DFT results

B5N4P [Imm2], Si substituting for N (site 2 of 2), 1 in 20; DFT (r2SCAN); unit-cell edge length a: 2.696 Å; length of lattice vector b: 13.70 Å; cell length c: 3.894 Å; average of the 4 shortest interatomic distances from the doping site: 1.858 Å; change in average atomic volume: 3.416 %
ilmenite CdSnO3, point defect Hf_Sn, 1/8 substitution; DFT (r2SCAN); unit-cell edge length a: 5.482 Å; cell length c: 15.01 Å; average of the 6 shortest interatomic distances from the doping site: 2.098 Å; change in average atomic volume: 0.171 %
hexagonal ZrAu3Al2 [P6_3/mmc], point defect In_Au (11-fold site), 1/18 substitution; DFT (r2SCAN); unit-cell edge length a: 4.441 Å; cell length c: 12.43 Å; average of the 11 shortest interatomic distances from the doping site: 2.924 Å; change in average atomic volume: 0.907 %
rock salt ZnO [Fm-3m], point defect N_O, doped with 6.25% nitrogen; DFT (r2SCAN); unit-cell edge length a: 4.276 Å; average of the 6 shortest interatomic distances from the doping site: 2.096 Å; change in average atomic volume: -0.167 %
MgLaIrSi2 [I-4m2]; DFT (r2SCAN); unit-cell edge length a: 4.156 Å; cell length c: 10.80 Å; crystal density: 7.332 g/cm^3; avg. NN distance rNN: 2.639 Å; minimum interatomic distance: 2.461 Å
orthorhombic TaVO5 [Pnma], point defect Cr_V, 1/4 substitution; DFT (r2SCAN); unit-cell edge length a: 11.86 Å; length of lattice vector b: 5.567 Å; cell length c: 6.955 Å; average of the 4 shortest interatomic distances from the doping site: 1.686 Å; change in average atomic volume: -0.284 %
triclinic Hg2Zn4S3Se3 [P1], point defect Cl_S (site 2 of 3), 1/6 substitution; DFT (r2SCAN); unit-cell edge length a: 3.981 Å; length of lattice vector b: 6.680 Å; cell length c: 10.84 Å; average of the 4 shortest interatomic distances from the doping site: 2.692 Å; change in average atomic volume: 2.340 %
hexagonal Sr3PtIn3Sn2 [P-62m]; DFT (r2SCAN); unit-cell edge length a: 7.819 Å; cell length c: 4.728 Å; crystal density: 6.898 g/cm^3; avg. NN distance rNN: 3.059 Å; average distance between In and its 6 nearest neighbours: 3.055 Å